Simulation summary

| formula | space group | case | method | remark | result |
|---|---|---|---|---|---|
| As3Ba4BiCd2 | Cm | - | DFT (r2SCAN) | - | conduction-band effective mass 0.13 mₑ |
| IrNbZn | P-62m | - | PET-OMat-S (machine-learned potential) | - | c44 58.65 GPa; ν_VRH 0.332; aggregate compressional wave velocity VP 4.834 km s⁻¹; transverse acoustic velocity vT in polycrystalline form 2.426 km s⁻¹; ΘD (elastic) 324.2 K |
| B2 barium telluride | - | at 6 gigapascals | r2SCANh | - | computed direct band gap 1.665 eV |
| CuNiSrZn2 | Cmcm | in the unit cell of SrNiAuZn2 | DFT (LDA) | - | DOS within ~0.2 eV of EF 0.497 states/eV per atom |
| GeRb2Se4Zn | I-42m | - | DFT (LDA) | without LO-TO splitting | top zone-centre optical mode 280 1/cm |
| AsBeK | P-6m2 | - | DFT (PBEsol) | without LO-TO splitting | top zone-centre optical mode 547 1/cm |
| CN5Nb4Ti2 | P3m1 | - | PET-OMat-S (machine-learned potential) | - | bulk modulus B 279 GPa |
| PbNbO3 | Pm-3m | - | DFT (r2SCAN) | - | bulk modulus B 195 GPa |